freestanding (1̄11)-oriented monoclinic HfO₂ (P21/c) thin film with a thickness of 6 cation layers, unpassivated, 44 Å² cell containing 2 Dy_Hf and 1 oxygen vacancy, dopants in the second cation layer from the surface by r2SCAN+rVV10 (remark: this method missed its lab check; includes a move of the O vacancy to the surface) -> Dy segregation energy from the middle of the slab, negative values favourable -0.538 eV per Dy
baddeleyite (zirconium oxide), substitutional Cl impurity at the O site neighboring a substitutional Nb impurity at the Zr site (Cl_O–Nb_Zr), charge +1, spin 1/2, on the O site with 3 Zr at a mean 2.09 Å, about C1 symmetry, nucleus: Nb with 6 O at 2.03 to 2.20 Å and 1 Cl at 2.37 Å, part of the defect and with the most spin by HSE06 (remark: not checked against measurements) -> ⁹³Nb NQCC 73.3 MHz, nuclear quadrupole coupling asymmetry η 0.77
Ta2AlC (space group P63/mmc), interstitial Re by optB86b-vdW on r2SCAN geometries (remark: not checked against measurements) -> solution energy of Re relative to bulk Re 2.23 eV
tetragonal hafnium orthosilicate (HfSiO₄) (space group I4₁/amd), substitutional vanadium impurity at the Hf site, most stable geometry for each charge state by HSE06 (remark: the supercell may bias an open shell's anisotropy; not checked against measurements) -> ΔE^f (q = 0, hydrostatic, ΔV/V_0 = -1.5%) -173 meV, ΔE^f (q = 0, hydrostatic, ΔV/V_0 = +1.5%) 160 meV, change in defect formation energy at -2% biaxial strain in the (001) plane for charge state 0 -330 meV, change in defect formation energy at +2% biaxial strain in the (001) plane for charge state 0 198 meV, E_form(ε = -1%) − E_form(ε = 0), uniaxial σ ∥ [100], q = 0, lowest-energy orientation -69 meV, E_form(ε = +1%) − E_form(ε = 0), uniaxial σ ∥ [100], q = 0, lowest-energy orientation 56 meV